Simulation summary

We ran DD-RSH-CAM on gadolinium at the antimony position in antimonselite (Sb₂Se₃) (on the 4c site with 6 Se neighbours at a mean 2.95 Å) (remark: a charge may not be stable; the carriers may be the host's own) and found that its q_min (lowest stable charge state) is -2 e. We ran hybrid DFT (HSE06) on a single oxygen vacancy with an added NH unit near the amorphous La₂O₃/amorphous SiO₂ heterointerface (0.5 Å into the amorphous La2O3 from interface 1) (remark: one site in one model; a metastable level; the passivant doesn't stay bonded at the defect; includes a wider rearrangement of the stack; its depth differs with its charge; this method missed its lab check) and found that its defect level (-1/-2) above EV of a-La₂O₃ is 3.29 eV. When the reaction HCl(g) → HCl(surface, split or whole) on hydroxylated MgO(111) surface (13.1 bridging OH per nm²) after adsorption of 1.1 HCl per nm² (0.92 nm² cell) is calculated with rev-vdW-DF2//r2SCAN+rVV10 (remark: not checked against measurements), the ΔEr averaged over coverage from 0 to this value is -1.03 eV. We ran r2SCAN+rVV10 on a single F atom on free-standing graphene with a divacancy whose 4 edge carbons are substituted by O (where it lands) and found that its wavenumber of the guest's highest vibration in the harmonic approximation (sheet immobilised) is 538 1/cm, its wavenumber of the guest's 2nd highest vibration in the harmonic approximation (sheet immobilised) is 275 1/cm and its 3rd largest harmonic wavenumber from the guest-only partial Hessian (sheet fixed) is 259 1/cm.